Simulation summary

r²SCAN run on YGeF7 (space group P21/c, monoclinic) finished: G-modulus = 42.5 GPa, Young's modulus = 104 GPa, Poisson's ratio (μ) = 0.23, volumetric mass density = 4.18 g/cm³, inverse volume compressibility = 62.6 GPa, elastic anisotropy index Aᵁ = 1.4
r²SCAN+rVV10 run on C4H10DyN3O12 (space group P-1, triclinic) (remark: 4f levels left out) finished: pressure derivative of the band gap = -4.4 meV/GPa, theoretical derivative of the band gap with respect to ln V = 0.10 eV, theoretical rate of change of the minimum vertical gap with the natural logarithm of volume = 0.00 eV, inverse volume compressibility = 22.4 GPa
HSE06 run on Na3YC3O9 (space group Ama2, orthorhombic) finished: theoretical E_g^SOC = 6.92 eV
HSE06 run on GdKFr2I6 (space group Fm-3m, cubic) finished: theoretical electronic band gap = 4.12 eV